Calculated properties

We ran PW91 on Ba3NbO9SrTa (space group P3m1) and found that its energy of mixing from Ba3SrNb2O9 and Ba3SrTa2O9 in the P-3m1 structure is -0.216 meV/atom.